DFT results

When Li on Al's site in wurtzite AlN (P63mc) (charge +1, spin 3/2, about C3v symmetry, nucleus: N with 3 Al at 1.89 to 1.92 Å and 1 Li at 2.09 Å, with the most spin, mean of 3 alike) is calculated with PBEsol on HSE06 geometries, the isotropic ¹⁴N hyperfine coupling a is 4.00 MHz, the axial ¹⁴N hyperfine coupling b (A∥ = a + 2b) is 8.05 MHz, the quadrupole coupling eQVzz/h of ¹⁴N is 3.68 MHz and the net spin on the atom (in its Voronoi cell) is 0.555 electrons.